Simulation summary

Within LDA+SOC, Pb2SSe2Sn2Te (Amm2, No. 38) (remark: doubtful: it includes the strain energy of another functional's geometry) is found to have a ΔE_mix vs. Amm2 Pb2Sn2S3Te and Amm2 Pb2Sn2Se3Te of 4.533 meV atom⁻¹.

Within PBE0-1/3, Pb2S2SeSn2Te (Amm2, No. 38) (remark: doubtful: it includes the strain energy of another functional's geometry) is found to have a ΔE_mix vs. Amm2 Pb2Sn2S3Te and Amm2 Pb2Sn2Se3Te of 4.865 meV atom⁻¹.